Computed values

trigonal YTiTaO6 in P-31c
functional: r2SCAN
m_h* (ab plane): 4.2 mₑ
c-axis hole mass m_h,c: 1.6 mₑ

C8H2O3Br2 in P-1
functional: r2SCAN+rVV10
valence-band separation E_v1 − E_v2: 0.26 eV

orthorhombic Cu2F3 in Imm2
functional: r2SCAN
local magnetic moment on Cu: 0.42 Bohr magnetons

orthorhombic Tb5Ni2In4 in Pbam
functional: r2SCAN
closest Tb–Ni contact distance: 2.75 Å
closest Ni–In contact distance: 2.83 Å
closest Tb–In contact distance: 3.16 Å

tetragonal Li6LaPd2 in P4/mmm
functional: r2SCAN
perceptual lightness L*: 81
a* value: 3
CIE b*: 6
colour coordinate C* (CIELAB): 7

Y4Fe3B6 in C2/m
functional: r2SCAN
heat of formation: -0.37 eV atom⁻¹

cubic Y12Rh6Sn in Im-3
functional: r2SCAN
remark: metallic, and in good metals electrons carry most of the heat
Pugh's ratio B/G: 1.91
longitudinal wave velocity: 4.26 km/s
transverse sound velocity: 2.36 km/s
Debye velocity: 2.63 km/s
Debye characteristic temperature: 266 K
minimum phonon thermal conductivity: 0.58 W m⁻¹ K⁻¹

tetragonal TaW4 in I4/m
functional: r2SCAN
second-order elastic constant C16: -12.7 GPa

orthorhombic Y2Co2IrB6 in Cmmm
functional: r2SCAN
optical reflectivity R at 450 nm: 51 %
optical reflectivity R at 550 nm: 54 %
optical reflectivity R at 633 nm: 54 %
optical reflectivity R at 650 nm: 53 %

SrY2Si6 in P6/mmm
functional: r2SCAN
unscreened Drude plasma energy: 5.61 eV
minimum Drude plasma frequency over polarization directions: 4.01 eV
energy of the lowest plasmon mode: 15.00 eV
negative of the ratio of the real to the imaginary part of the permittivity at 633 nm: 1.0
solar absorptance of an opaque sample: 30 %
VLT (10 nm film): 27 %

trigonal Pb2EuS3 in P-3m1
functional: r2SCAN+rVV10
heat of formation: -1.26 eV atom⁻¹

ScTi2Se4 in C2/m
functional: r2SCAN
3d orbital population per Sc atom (occupied states): 1.7
3d orbital population per Ti atom (occupied states): 2.8
E_F-referenced center of mass of the occupied Ti 3d partial DOS: -2.47 eV
4p orbital population per Se atom (occupied states): 4.7
E_F-referenced center of mass of the occupied Se 4p partial DOS: -4.02 eV